Ga2Al4AsBi5 (P3m1), lattice fixed to that of Ga2Al4AsSb5
functional: r2SCAN
elastic constant C44: 24.37 GPa
Poisson's ratio (Hill average): 0.318
longitudinal speed of sound in a polycrystal: 3.911 km/s
transverse speed of sound in a polycrystal: 2.022 km/s
elastic Debye temperature: 221.5 K

ordered HgS0.5Se0.5 (P3m1)
functional: PET-MAD-S 1.6 (machine-learned potential)
elastic constant C44: 12.23 GPa
Poisson's ratio (Hill average): 0.370
longitudinal speed of sound in a polycrystal: 3.007 km/s
transverse speed of sound in a polycrystal: 1.366 km/s
elastic Debye temperature: 151.1 K

Ta5W4 (P-3m1)
functional: PET-OMat-S (machine-learned potential)
elastic constant C44: 67.54 GPa
Poisson's ratio (Hill average): 0.371
longitudinal speed of sound in a polycrystal: 4.231 km/s
transverse speed of sound in a polycrystal: 1.918 km/s
elastic Debye temperature: 249.4 K

Zr3NbFe2 (P4/mmm), lattice fixed to that of Ti3NbFe2
functional: SevenNet-0 (machine-learned potential)
elastic constant C44: 15.63 GPa
Poisson's ratio (Hill average): 0.474
longitudinal speed of sound in a polycrystal: 6.339 km/s
transverse speed of sound in a polycrystal: 1.418 km/s
elastic Debye temperature: 197.3 K